First-principles data

Formula  Symmetry  Case  Method  Remark  Result
Pd₂WNbSi₂  P2₁/m  point defect Pt_Pd (site 1 of 2), 1/8 substitution  r2SCAN+SOC  -  near-Fermi-level density of states (DOS, window half-width ≈ 0.4 eV) 0.456 states/eV per atom
Ga₃Ba₂Si  P6̄m2  point defect Baᵢ×, simulation box of 24 atoms  LDA  -  near-Fermi-level density of states (DOS, window half-width ≈ 0.4 eV) 0.471 states/eV per atom
NiRh₃Mg₄  R3̄m  point defect V_Rh× (8-fold site), simulation box of 32 atoms  r2SCAN  -  near-Fermi-level density of states (DOS, window half-width ≈ 0.4 eV) 0.552 states/eV per atom
SnTi₃  I4/mmm  -  r2SCAN  -  near-Fermi-level density of states (DOS, window half-width ≈ 0.4 eV) 1.123 states/eV per atom
Ir₆Ti₂B  P4/mmm  point defect Ir_Ti×, simulation box of 36 atoms  r2SCAN+SOC  -  near-Fermi-level density of states (DOS, window half-width ≈ 0.4 eV) 0.562 states/eV per atom
Ti2Al5  I4/mmm  neutral Ti vacancy, 35-atom cell  TPSS  -  near-Fermi-level density of states (DOS, window half-width ≈ 0.4 eV) 0.662 states/eV per atom
Cr3Si-type Mo₃Si  -  point defect Cr_Si, 1/8 substitution  r2SCAN  -  near-Fermi-level density of states (DOS, window half-width ≈ 0.4 eV) 0.508 states/eV per atom; spin polarization near the Fermi level 6.24 %; net spin magnetisation per cell 3.187 μB; largest on-site spin moment 2.731 μB
Zn₃CoMg₂  R3̄m  point defect V_Co×, simulation box of 24 atoms  r2SCAN  -  near-Fermi-level density of states (DOS, window half-width ≈ 0.4 eV) 0.397 states/eV per atom; spin polarization near the Fermi level -41.31 %; net spin magnetisation per cell 4.228 μB; largest on-site spin moment 1.386 μB
Co₄FeNb  F4̄3m  point defect V_Co×, simulation box of 24 atoms  r2SCAN  -  near-Fermi-level density of states (DOS, window half-width ≈ 0.4 eV) 0.991 states/eV per atom; spin polarization near the Fermi level -56.78 %; net spin magnetisation per cell 31.31 μB; largest on-site spin moment 2.931 μB
VTi₅N₃  Cmmm  point defect Ta_V, 1/4 substitution  HSE06  doubtful: a missing or small moment may come from starting with too little spin, or none  near-Fermi-level density of states (DOS, window half-width ≈ 0.4 eV) 0.383 states/eV per atom
AlV₄MgC₂  P6̄m2  point defect Pb_Al, 1/4 substitution  PBEsol  -  near-Fermi-level density of states (DOS, window half-width ≈ 0.4 eV) 0.643 states/eV per atom
CuCa₄  P1̄  point defect Li_Cu, 1/6 substitution  rev-vdW-DF2  -  near-Fermi-level density of states (DOS, window half-width ≈ 0.4 eV) 0.964 states/eV per atom
V2Rh9Al  P4/mmm  neutral V vacancy, 48-atom cell  r2SCAN  -  near-Fermi-level density of states (DOS, window half-width ≈ 0.4 eV) 0.847 states/eV per atom
AgAu₅Ba₈  I4̄  point defect V_Ba× (next to 3 Au), simulation box of 28 atoms  HSE06  -  near-Fermi-level density of states (DOS, window half-width ≈ 0.4 eV) 0.620 states/eV per atom
ZrSi2-type HfGe₂  -  point defect V_Hf×, simulation box of 30 atoms  PBEsol  -  near-Fermi-level density of states (DOS, window half-width ≈ 0.4 eV) 0.271 states/eV per atom
Nb₈Ta₃  C2/m  point defect V_Nb× (next to 7 Nb and 1 Ta), simulation box of 33 atoms  SCAN+rVV10  -  near-Fermi-level density of states (DOS, window half-width ≈ 0.4 eV) 1.303 states/eV per atom